First-principles data

scandium tin oxide (Sc4Sn3O12) in P-1 was studied in r2SCAN+rVV10, where its density equals 5.52 g/cm³ and its cohesive energy equals 6.19 eV/atom.
cesium platinide in P63/mmc (nonmagnetic calculation) was studied in r2SCAN, where its density equals 6.71 g/cm³ and its cohesive energy equals 2.43 eV/atom.
Within r2SCAN, α-alane (aluminum hydride) is found to have a density of 1.49 g/cm³ and a cohesive energy of 2.72 eV/atom. In the lab, it shows a density of 1.48 g/cm³ and a cohesive energy of 2.67 eV per atom.
Within r2SCAN+rVV10, Bi4O5S in P2/c is found to have a density of 9.12 g/cm³, an energy above competing phases of 31 meV/atom and a cohesive energy of 3.95 eV/atom.
Mn3Si in I4mm was studied in r2SCAN, where its density equals 6.36 g/cm³, its cohesive energy equals 3.81 eV/atom and its states at Fermi level equals 0.609 per eV per atom. When Mn3Si (β) is measured, the density is 6.6 g/cm³ (high-temperature form).
SrZrN2 in R-3m was studied in r2SCAN, where its density equals 5.89 g/cm³ and its cohesive energy equals 5.83 eV/atom.
GaNbO2 in P63/mmc was studied in r2SCAN, where its density equals 6.64 g/cm³, its energy above competing phases equals 77 meV/atom, its cohesive energy equals 5.76 eV/atom and its states at Fermi level equals 0.12 per eV per atom.
K2SnI6 in I4/m was studied in r2SCAN+rVV10, where its density equals 4.38 g/cm³, its energy above competing phases equals 12 meV/atom and its cohesive energy equals 2.53 eV/atom.